| Formula | Space group | Theory | Result |
|---|---|---|---|
| MoNi6Zn | Pmm2 | r²SCAN | magnitude of CQ(Zn) 1.48 MHz; highest-frequency Zn NQR line 0.417 MHz |
| Ni₃Sc₂Ca | P4/mmm, no. 123 | r²SCAN | magnitude of CQ(Sc) 7.74 MHz; highest-frequency Sc NQR line 1.66 MHz |
| CuPdScSi₂ | I4̄m2, no. 119 | r²SCAN | magnitude of CQ(Pd) 15.2 MHz; highest-frequency Pd NQR line 4.57 MHz; Vzz(Cu) 0.82 ×10²¹ V/m²; (Vxx − Vyy)/Vzz at the Cu site 0.00; magnitude of CQ(Cu) 4.36 MHz; highest-frequency Cu NQR line 2.18 MHz |
| BiAu₄Pd₄ | I4/mmm, no. 139 | r²SCAN | magnitude of CQ(Bi) 232 MHz; highest-frequency Bi NQR line 38.7 MHz |
| SnYGe₂ | P4/mmm, no. 123 | r²SCAN | magnitude of CQ(Ge) 63.8 MHz; highest-frequency Ge NQR line 10.5 MHz |
| TiTaWRh | P4mm | r²SCAN | magnitude of CQ(Ta) 183 MHz; highest-frequency Ta NQR line 39.2 MHz; Vzz(W) 20.4 ×10²¹ V/m²; (Vxx − Vyy)/Vzz at the W site 0.00; Vzz(Rh) -8.51 ×10²¹ V/m²; (Vxx − Vyy)/Vzz at the Rh site 0.00 |
| GaTa₅Ge₂ | I4/mcm, no. 140 | r²SCAN | magnitude of CQ(Ge) 39.4 MHz; highest-frequency Ge NQR line 6.44 MHz |
| InPb₂TlCl₈ | P2/m, no. 10 | r2SCAN+rVV10 | magnitude of CQ(In) 43.3 MHz; highest-frequency In NQR line 7.21 MHz |
| niobium nitride | I4₁md, no. 109 | r²SCAN | magnitude of CQ(N) 0.538 MHz; highest-frequency N NQR line 0.463 MHz |
| Zr4TiIn3 | I4/mmm | r²SCAN | magnitude of CQ(Ti) 32.9 MHz; highest-frequency Ti NQR line 7.04 MHz |
| Pt₄Pd₅Nb₂Hf | I4/mmm, no. 139 | r²SCAN | magnitude of CQ(Nb) 29.0 MHz; highest-frequency Nb NQR line 4.84 MHz |
| Co2Ni8Pd | C2/m | r²SCAN | magnitude of CQ(Pd) 4.72 MHz; highest-frequency Pd NQR line 1.42 MHz |
| Ga₄Cu₃Mg₂ | Fmmm, no. 69 | r²SCAN | magnitude of CQ(Ga) 28.2 MHz; highest-frequency Ga NQR line 15.3 MHz |
| SnLaSr | P6₃/mmc, no. 194 | r²SCAN | magnitude of CQ(La) 18.8 MHz; highest-frequency La NQR line 4.04 MHz; Vzz(Sn) 4.50 ×10²¹ V/m²; (Vxx − Vyy)/Vzz at the Sn site 0.00 |
| Sc3AlN2 | P63/mmc | r²SCAN | magnitude of CQ(N) 0.209 MHz; highest-frequency N NQR line 0.157 MHz |
| Y8AsP4S3 | R-3m | r²SCAN | magnitude of CQ(S) 1.32 MHz; highest-frequency S NQR line 0.662 MHz |
| BeAlH5 | P21 | r²SCAN | magnitude of CQ(Al) 1.13 MHz; highest-frequency Al NQR line 0.334 MHz |
| Mn₃Ti₃GeSi₂ | P6̄2m, no. 189 | r²SCAN | magnitude of CQ(Mn) 12.0 MHz; highest-frequency Mn NQR line 3.60 MHz; Vzz(Ge) -2.21 ×10²¹ V/m²; (Vxx − Vyy)/Vzz at the Ge site 0.00; magnitude of CQ(Ge) 10.5 MHz; highest-frequency Ge NQR line 1.75 MHz |
| AlGeF₅ | Immm, no. 71 | r²SCAN | magnitude of CQ(Ge) 22.1 MHz; highest-frequency Ge NQR line 3.54 MHz |
| PdRhRuTa | Pmmm, no. 47 | r²SCAN | magnitude of CQ(Pd) 34.6 MHz; highest-frequency Pd NQR line 9.40 MHz |
| TiScN₂ | R3̄m, no. 166 | r²SCAN | magnitude of CQ(Ti) 3.30 MHz; highest-frequency Ti NQR line 0.706 MHz; Vzz(N) -0.17 ×10²¹ V/m²; (Vxx − Vyy)/Vzz at the N site 0.00; magnitude of CQ(N) 0.082 MHz; highest-frequency N NQR line 0.061 MHz |
| CsRb2ZnF6 | P21/c | r²SCAN | magnitude of CQ(Rb) 8.30 MHz; highest-frequency Rb NQR line 4.73 MHz; Vzz(Zn) -4.71 ×10²¹ V/m²; (Vxx − Vyy)/Vzz at the Zn site 0.23; magnitude of CQ(Zn) 13.9 MHz; highest-frequency Zn NQR line 4.13 MHz |
| VSb₂O₅ | Pnma, no. 62 | r2SCAN+U | magnitude of CQ(Sb) 489 MHz; highest-frequency Sb NQR line 145 MHz |
| MnRu₂Ge | P4/mmm, no. 123 | r²SCAN | magnitude of CQ(Mn) 21.1 MHz; highest-frequency Mn NQR line 6.34 MHz; Vzz(Ge) 4.37 ×10²¹ V/m²; (Vxx − Vyy)/Vzz at the Ge site 0.00; magnitude of CQ(Ge) 20.7 MHz; highest-frequency Ge NQR line 3.45 MHz |
| MgGaCrS4 | Imma | r²SCAN | magnitude of CQ(Ga) 4.16 MHz; highest-frequency Ga NQR line 2.37 MHz; Vzz(Cr) -0.89 ×10²¹ V/m²; (Vxx − Vyy)/Vzz at the Cr site 0.34; magnitude of CQ(Cr) 3.21 MHz; highest-frequency Cr NQR line 1.64 MHz |
| NbInSrBaO₆ | F4̄3m, no. 216 | r²SCAN | magnitude of CQ(O) 1.73 MHz; highest-frequency O NQR line 0.505 MHz |
| AgNaCsF₆ | C2, no. 5 | r²SCAN | magnitude of CQ(Na) 2.03 MHz; highest-frequency Na NQR line 1.09 MHz; Vzz(Ag) -19.3 ×10²¹ V/m²; (Vxx − Vyy)/Vzz at the Ag site 0.02 |
| InNi₇Ge₂ | I4/mmm, no. 139 | r²SCAN | magnitude of CQ(Ge) 4.64 MHz; highest-frequency Ge NQR line 0.774 MHz |
| MgV₂O₁₀P₂ | P2₁/c, no. 14 | r2SCAN+U | magnitude of CQ(V) 8.75 MHz; highest-frequency V NQR line 1.86 MHz; Vzz(P) -1.24 ×10²¹ V/m²; (Vxx − Vyy)/Vzz at the P site 0.69 |
| VRuIrPt | Pmmm | r²SCAN | magnitude of CQ(Ru) 31.3 MHz; highest-frequency Ru NQR line 8.96 MHz |
| In2GaSn3 | Cmmm | r²SCAN | magnitude of CQ(Ga) 19.4 MHz; highest-frequency Ga NQR line 10.6 MHz |
| Sn₂In₂Ba | I4/mmm, no. 139 | r²SCAN | magnitude of CQ(In) 44.0 MHz; highest-frequency In NQR line 7.33 MHz; Vzz(Sn) 8.70 ×10²¹ V/m²; (Vxx − Vyy)/Vzz at the Sn site 0.00 |